Computed values

MACE-MPA-0 (machine-learned potential) run on LiAuO (#67), V(Au) (q = 0), 24-atom supercell, referenced to the pure elements finished: formation energy = 0.5 eV